Simulation summary

Compound & Symmetry & System & Theory & Remark & Result \\
\hline
single Sb adatom at a close-packed step of Mo(110) & - & - & transition-state theory on PBEsol with r2SCAN+rVV10's prefactor & the same calculation in r2SCAN+rVV10 missed its lab check on barriers; the prefactor is assumed, and may be tenfold off & Γ_ex per path for step descent at 25 °C 2.5e-05 s⁻¹; Γ_ex per path for step descent at 100 °C 0.061 s⁻¹; Γ_ex per path for step descent at 250 °C 450 s⁻¹; Γ_ex per path for step descent at 400 °C 63000 s⁻¹ \\
zinc-blende InSb & F-43m & interstitial Cr atom (Cr(i)) & r2SCAN+rVV10 with HSE06 band edges & a lower state may be missing; a further charge may be stable; this method missed its lab check & most positive thermodynamically stable charge state 1 e; q_min (lowest stable charge state) 0.00 e \\
Si(001)-(2×1) with SB steps having rebonded edges and H passivation away from the reaction site & - & reaction SiHCl3(g) → SiHCl2* + Cl* (dissociative adsorption) at two neighbouring rebonded atoms at a step's foot (bare Ge and bare Ge), lateral cell area of 4.73 nm² & RPBE//r2SCAN+rVV10 & not checked against measurements & adsorption energy before reaction (negative if bound) 0.25 eV; reaction energy from separated reactants to product -1.10 eV \\
amorphous SiO2 with 4.1×10¹⁴ OH/cm² & - & tricarbonyl(trimethylenemethane)ruthenium adsorbed on a full inhibitor layer of (dimethylamino)trimethylsilane (bound by SiMe3(NMe2) + H* → SiC3H9* + C2H7N; 2.8 per nm²), surface cell area 1.45 nm², p = 10 Pa & transition-state theory on optB88-vdW//r2SCAN+rVV10 & not checked against measurements; one patch of a glass that a learned potential made; the slab has a lower form; with estimated vibrations & log10 θ_mol,eq (fractional, non-reactive) at 250 °C -7.5 \\
AlCl3 on the bare, symmetric-dimer (2×1)-reconstructed diamond(100) surface & - & non-dissociative adsorption, θ = 0.99 nm⁻² & ωB97M-V//r2SCAN+rVV10 & the same calculation in r2SCAN+rVV10 missed its lab check; partly dissociated, with a bond stretched by over 18%; counts from the monomer, though the vapour can be largely dimers & adsorption energy (negative if bound) -2.42 eV \\
the gas-phase reaction SbMe2I → SbMe2 + I & - & - & a collision-limit estimate on PBE0-D3(BJ) & not checked against measurements & log10 of an upper bound on the high-pressure rate constant in s⁻¹ at 200 °C -9.7; log10 of an upper bound on the high-pressure rate constant in s⁻¹ at 300 °C -5.2; log10 of an upper bound on the high-pressure rate constant in s⁻¹ at 400 °C -2.1 \\
In_Mo defect 0.6 Å beneath the Si-terminated (110) surface of Mo3Si & - & - & RPBE on rescaled rev-vdW-DF2 geometries & the same calculation in rev-vdW-DF2 missed its lab check on pure metals & substitution energy of In for Mo (In referenced to gas-phase InH3 minus 3/2 H2, Mo to solid Mo) -0.84 eV; solute segregation energy (zero at the corresponding site 4.1 Å deep, negative where this site is more stable) -2.07 eV \\
F on O's site in amorphous InGaZnO4 of low density (4.75 g/cm³) & - & at an O site originally bonded to In at 2.11 Å, In at 2.14 Å, In at 2.26 Å, Fermi level at the conduction band minimum, against ½F2 and ½O2 & hybrid DFT (HSE06) & a learned potential made the glass; not checked against measurements; one site in one model & E^f (q = +1) -1.19 eV; E^f (q = -1) -0.71 eV \\
clean TiN(100) & - & reaction Ru(EtCp)(dmpd) → Ru(dmpd)* + EtCp* (Ru(EtCp)(dmpd) = (2,4-dimethylpentadienyl)(ethylcyclopentadienyl)ruthenium) at a full inhibitor layer of butylphosphonic acid (bound by BuPO3H2 → PC4H10O3* + ½ H2; 5.6 per nm²), less one molecule per cell,, surface cell area 1.78 nm², p = 10 Pa & transition-state theory on rev-vdW-DF2//r2SCAN+rVV10 & not checked against measurements; a surface atom is drawn up, over an unknown barrier; from a constrained structure, not a true saddle; its electronic state is in doubt; the final products' energy is unknown; the top may be a constrained point on the way into the layer; with estimated vibrations & log10(net TOF / s⁻¹) at 150 °C, without competing reactions -97.3; log10(net TOF / s⁻¹) at 250 °C, without competing reactions -79.0; log10(net TOF / s⁻¹) at 350 °C, without competing reactions -66.5 \\
step MoO2Br2* + H* → MoO2Br* + HBr* on the Si-terminated (112) facet of the tetragonal phase of MoSi2 & - & - & harmonic transition-state theory on RPBE//rev-vdW-DF2 & - & log10 of the site-normalized forward rate constant in s⁻¹ at unit coverages, 200 °C 2.1; log10 of the site-normalized forward rate constant in s⁻¹ at unit coverages, 300 °C 4.1; log10 of the site-normalized forward rate constant in s⁻¹ at unit coverages, 400 °C 5.5 \\
In in place of one Al atom in the top plane of the Al(111) surface & - & - & rev-vdW-DF2 & this method missed its lab check on pure metals & substitution energy of In for Al (In referenced to gas-phase InH3 minus 3/2 H2, Al to solid Al) -2.16 eV; solute segregation energy (zero at the corresponding site 4.7 Å deep, negative where this site is more stable) -0.75 eV \\
amorphous HfO2 with 6.7×10¹⁴ OH/cm² & - & tetrakis(dimethylamido)hafnium adsorbed on a full inhibitor layer of trimethoxy(phenyl)silane (bound by SiPh(OMe)3 + H* → SiC8H11O2* + CH4O; 2.5 per nm²), less one molecule per cell,, slab cell with a surface area of 1.19 nm² & transition-state theory on rev-vdW-DF2//r2SCAN+rVV10 & not checked against measurements; one patch of a glass that a learned potential made; the reference layer relaxed to a lower form; with estimated vibrations & k_B T² d ln k_des/dT for molecular desorption at 250 °C 0.71 eV; common logarithm of k_des in s⁻¹ for the molecularly adsorbed species leaving intact at 150 °C 10.7; common logarithm of k_des in s⁻¹ for the molecularly adsorbed species leaving intact at 250 °C 12.3 \\
CH3CH(CH)NC(CH3)O/Co(0001) adsorption system & - & - & r2SCAN+rVV10//rev-vdW-DF2 & the same calculation in rev-vdW-DF2 missed its lab check & ΔE_form (ref. CH4(g), NH3(g), H2O(g), H2(g)) 4.84 eV \\
otherwise H-covered 4H-SiC(0001) with bilayer steps & - & reaction Br* + H* → HBr(g) (recombinative desorption) at an atom of a step's edge and the lower terrace's nearest (C-Br and Si-H), 2.62 nm² cell & rev-vdW-DF2//r2SCAN+rVV10 & not checked against measurements; a state with two lone dangling bonds may have a lower, spin-polarized form & ΔE_rxn (separated products) 2.63 eV \\
monoclinic ZrO2 & P21/c & Ru on Zr's site, net spin 1 μB at charge -3 and 0 μB at charge -4, in a metastable form at charge -4 & DD-r2SCAN & one charge is never the lowest (negative U); it has rearranged away from the named sites & mass-weighted displacement ΔQ between charge states -3 and -4 3.75 amu^½ Å; maximum ionic displacement between the -3 and -4 charge states 0.34 Å \\
amorphous In-Ga-Zn-O (In:Ga:Zn = 2:1:2) & - & O atom (bonded to 3 In and 1 Zn; 3.33 Å from the defect) at an O vacancy (charge 0; the missing O was bonded to 1 In, 1 Ga and 2 Zn; nearest metals Zn at 1.5 Å, Ga at 1.7 Å, In at 1.9 Å, Zn at 2.6 Å and Zn at 3.6 Å) & DFT (r2SCAN) & such values missed their lab check; a learned potential made the glass & C_Q(¹⁷O) -1.24 MHz; EFG tensor asymmetry 0.76 \\